compound & space group & case & method & remark & result \\
\hline
amorphous In-Zn oxide (In:Zn = 1:3) & - & In atom (bonded to 5 O; 3.78 Å from the defect) at an O vacancy holding one H (charge +1; as H on metal; the missing O was bonded to 2 In and 2 Zn; nearest metals In at 2.1 Å, Zn at 2.2 Å, In at 2.5 Å, Zn at 2.7 Å and Zn at 2.7 Å) & r2SCAN meta-GGA & such values missed their lab check, which had only other elements; a learned potential made the glass & C_Q (e²qQ/h) of ¹¹⁵In 286 MHz; quadrupolar asymmetry 0.30 \\
aqueous [AlF2(OH)(H2O)3] & - & octahedral, singlet & B3LYP-D4/C-PCM with no outer waters & - & bond length d(Al-F) 1.767 angstrom; Al–O(hydroxide) bond distance 1.802 angstrom; shortest Al–O_w bond distance 2.016 angstrom; longest Al–O(aqua) distance 2.050 angstrom \\
InGaZnO4 & P2/m & Co on Ga's site, with its cations ordered, net spin 4 μB at charge 0 and 3 μB at charge -1 & HSE06 hybrid DFT & such values missed their lab check & full width at half maximum of the emission band at 0 K for hole capture at charge -1 0.49 eV \\
ordered Hf0.5Zr0.5O2 & #4 & zinc in an interstitial position, chemically ordered alloy & DD-RSH-CAM & a lower state may be missing; this method missed its lab check & transition level ε(2+/0) measured from the VBM 5.20 eV; transition level ε(2+/0) measured down from the CBM 1.54 eV \\
otherwise clean Si0.5Ge0.5(001)-2×1, strained to the lattice of Si (−2.0%) & - & reaction GeH2* → GeH* + H* (decomposition of an adsorbed fragment; the group's H moves to a surface Ge atom that is bonded to its site) bridging neighbouring atoms of two dimers in one row (Si and Si), 2.36 nm² cell & rev-vdW-DF2//r²SCAN+rVV10 & r2SCAN+rVV10 missed its lab check on barriers; a state with two lone dangling bonds may have a lower, spin-polarized form; one random arrangement of the alloy; other bonds change too & backward reaction barrier 1.02 eV \\
gaseous ZnMeF⁺ & - & doublet, cation of: fluoro(methyl)zinc & ωB97X-D3(BJ) & - & zero-point vibrational energy 0.933 eV; lowest harmonic vibrational wavenumber 73 1/cm; highest harmonic frequency 3210 1/cm \\
disordered RuO2 adlayer on Ru(0001) with surface OH coverage of 3.8 per nm² (model of native RuOx on Ru) & - & reaction O-H* + Ru(tmm)(CO)3 → O-Ru(CO)3(tmm·H)* (Ru(tmm)(CO)3 = tricarbonyl(trimethylenemethane)ruthenium) at a full inhibitor layer of acetic acid (bound by AcOH + OH* → C2H3O2* + H2O; 3.8 per nm²), less one molecule per cell,, 1.57 nm² supercell, gas pressure 10 Pa & transition-state theory on r²SCAN+rVV10 & not checked against measurements; one patch of a glass that a learned potential made; other bonds change too; the product can fall back, so it assumes a further step that takes 1 s; the reference layer relaxed to a lower form; with estimated vibrations & log₁₀ of the net reaction rate per surface site (s⁻¹) at 150 °C, side reactions ignored -12.2; log₁₀ of the net reaction rate per surface site (s⁻¹) at 250 °C, side reactions ignored -12.6; log₁₀ of the net reaction rate per surface site (s⁻¹) at 350 °C, side reactions ignored -12.8 \\
CH2C(C)O* → CHC(C)O* + H* on Rh(211) & - & - & optB88-vdW//rev-vdW-DF2 & not checked against measurements & reaction energy relative to isolated adsorbed species, without coadsorbate interactions 0.13 eV \\
Mo2N & #141 & vacancy-assisted nickel migration, on the Mo sublattice, in a pair with one Mo vacancy & optB86b-vdW on r²SCAN geometries & not checked against measurements; the host's order may not be its lowest; the perfect host can distort, which makes this less sure; a lower path may be missing; activation energies built on it missed their lab check & energy barrier for migration parallel to [100] 2.49 eV; E_m (3D), upper bound 2.49 eV; peak energy of the highest impurity–vacancy exchange step, measured from the most strongly bound impurity–vacancy pair 0.59 eV \\
Y2Rh3Sn5 & #36 & geometry optimized at the r²SCAN level, axis convention a < c < b & HSE06 hybrid DFT & - & specific Sharvin conductance, (111) plane 0.473 ×10¹⁵ S/m² \\
α-quartz SiO2(10-10) with 7.6 vicinal silanols per nm² & - & band of the Si-O stretch of OH bonded to Si (mixed with the motion of the slab's own bonds; the higher in wavenumber of 2 such; 5 modes per cell), 1.3 nm² cell & r²SCAN+rVV10 & such values missed their lab check in r2SCAN+rVV10 & intensity-weighted harmonic frequency ΣI_iω_i/ΣI_i 990 1/cm; harmonic frequency with H replaced by D 987 1/cm \\
monoclinic ZrO2 & #14 & native oxygen interstitial, charge state +2, C1 symmetry & RPBE at r²SCAN's lattice & - & average O–O bond length over 2 bonds to the defect O 1.497 angstrom \\